Simulation summary

TASK run on modified spinel dimagnesium silicate, In_Si, 1 out of 4 finished: net spin magnetization integrated over the cell = 1 μ_B, highest spin moment of any atom = 0.600 μ_B
r²SCAN run on orthorhombic zinc telluride in Pmmn, #59, (010)-oriented surface, t_film = 6.6 Å finished: ionization potential (IP) = 5.49 eV; vs measured: ZnTe (phase not stated): ionisation energy = 5.76 eV (photothreshold)
rMS-RPBEl run on TaNbCAs in P-3m1, Si substituting for As, 1 in 8 (remark: doubtful: it includes the strain energy of another functional's geometry) finished: substitution energy = 0.52 eV
rev-vdW-DF2 run on monoclinic WHfS2Te2 in Cm, #8 finished: electronic density of states near the Fermi level (within about 0.4 eV) = 0.429 states/eV per atom
HSE run on tetragonal ZnLa2Ca in P4mm, #99, (110)-oriented surface, t_film = 5.2 Å finished: electronic density of states near the Fermi level (within about 0.2 eV) = 0.889 states/eV per atom
r²SCAN run on orthorhombic Hg2Cd3S4Te in Imm2, #44, (010)-oriented surface, t_film = 8.5 Å finished: EA = 4.40 eV
GGA-PBEsol run on Ga3TeSeS, Al_Ga (next to 1 Ga, 1 S and 2 Te) in a sheet, x_Al = 16.7% (remark: doubtful) finished: EA = 3.75 eV
N12-SX run on Cu2CdGeTe4 in I-42m (remark: doubtful) finished: calculated largest eigenvalue gap in the neighborhood of the Fermi level = 0.635 eV